First-principles data

We ran r²SCAN+rVV10 on titanium-doped Hf<sub>0.5</sub>Zr<sub>0.5</sub>O<sub>2</sub> in the polar Pca2_1 phase, Ti on 6.25% of cation sites ((111) film at -2% biaxial strain, one quasi-random Hf15Zr15Ti2O64 cell) and found that its cell volume divided by the number of cation sites is 32.41 Å³, its mean polar displacement of the anions from their fluorite sites is 0.301 Å and its half the trace of the in-plane stress tensor (tensile positive) is -8.6 GPa.

When gas-phase fragmentation of the RhCl(PF3)2⁻ anion to Rh(PF3)2⁻ and atomic chlorine is calculated with ωB97M-V//ωB97X-D3(BJ) (remark: not checked against measurements), the 0 K dissociation energy is 3.83 eV.

When bis(ethylcyclopentadienyl)ruthenium adsorbed on a full inhibitor layer of acetylacetone (enol) (bound by Hacac → C5H7O2* + ½ H2; 3.3 per nm²) on pristine Mo(110) (1.54 nm² cell) is calculated with r²SCAN+rVV10, the min. d(H···H) between adsorbate and inhibitor is 2.19 Å, the precursor Ru height above the top non-hydrogen atom of the undisturbed layer is 2.9 Å and the total Bader charge of the adsorbed molecule is 0.00 e.

We ran r²SCAN+rVV10 on Si on Se's site in free-standing monolayer 2H-MoSe2 (remark: not checked against measurements) and found that its formation energy when neutral (from diamond-structure Si and solid Se) is 2.92 eV.

When gaseous Al(nBu)Cl2 (name: butyldichloroaluminium) is calculated with ωB97M-V//ωB97X-D3(BJ) (remark: not checked against measurements), the adiabatic EA is 0.67 eV and the vertical photodetachment energy of the anion is 1.79 eV.

When single Ti atom on freestanding 1T-ZrS<sub>2</sub> monolayer with one S vacancy in the top S layer is calculated with RPBE on r²SCAN+rVV10 geometries (remark: the same calculation in r2SCAN+rVV10 missed its lab check; may not be converged), the relative energy of the permeation transition state (reference: isolated atom) is -2.95 eV and the energy at the top of the pass-through path measured from the adatom state on the pristine monolayer is 1.64 eV.

We ran HSE06 on r²SCAN geometries on an In atom (bonded to 5 O and 1 H; to 6 O without the defect; 1.84 Å from the defect) at an O vacancy holding one H (charge -1; as H on metal; the missing O was bonded to 2 In and 1 Zn; nearest metals Zn at 1.8 Å, In at 2.3 Å, In at 2.3 Å, Ga at 3.2 Å and Ga at 3.7 Å) in underdense amorphous InGaZnO<sub>4</sub> of density 4.75 g/cm³ (remark: such values missed their lab check, which had only other elements; a learned potential made the glass; metals trap two of the electrons, and in HSE06 such forms are almost never as stable as charge +1) and found that its C_Q(¹¹⁵In) is 337 MHz.

When YAuPb (F-43m) (r2SCAN structure) is calculated with r²SCAN with spin–orbit coupling (remark: its Fermi surface is small, so slight doping could change this greatly; it has a gap, or nearly one, in some functional, so may be no metal), the resistivity–mean free path product, constant-λ approximation is 324 ×10⁻¹⁶ Ω m².